* ferroelectric orthorhombic hafnia, substitutional W impurity at the Hf site, charge 0, spin 1, about C1 symmetry, nucleus: W with 7 O at 2.04 to 2.25 Å, part of the defect and with the most spin: DFT-HSE06 (remark: the electron may be partly the host's own) local spin population from Voronoi analysis 1.532 electrons, spin-up minus spin-down s occupation in the atom's PAW sphere 0.070 electrons, p contribution to the site's PAW-sphere spin magnetisation 0.006 electrons, d-projected spin magnetization within the atom's PAW sphere 1.460 electrons, f-electron spin density integrated over the atomic PAW sphere 0.001 electrons